SnGeBiSb3Te8 [Pm] / PBEsol / average volume per atom: 30.1 Å^3/atom
InGeSbTe4 [I-4m2], at 6 GPa / MACE-MPA-0 (machine-learned potential) / average volume per atom: 28.1 Å^3/atom